Computed values

[DFT (PBEsol)] NiPdGe (space group P4/nmm): enthalpy of formation = -0.5 eV/atom
[r2SCAN meta-GGA] RuTa₂ (space group I4/mmm): lattice parameter a = 3.183 Å, cell length c = 9.752 Å, D_calc = 15.56 g/cm³, average nearest-neighbor distance = 2.754 Å
[MACE-MPA-0 (machine-learned potential)] AuFe₄Zr (space group F-43m), (001) in-plane biaxial strain of -0.5%: E_strained − E_unstrained = 0.604 meV per atom, average of the two in-plane principal stresses (tension taken as positive) = -1.374 GPa
[GFN1-xTB (tight binding)] Si₆Sn₂CGe₃ (space group Fmm2): G_VRH = 29.33 GPa, Young's modulus E in the Hill approximation = 78.37 GPa, maximum phonon frequency at Γ (simulation cell) = 566.9 cm⁻¹, alloy formation enthalpy from the Fmm2 parent compounds Si₂CGe and Si₂SnGe = 8.576 meV per atom, νH = 0.336, aggregate compressional wave velocity VP = 5.491 km/s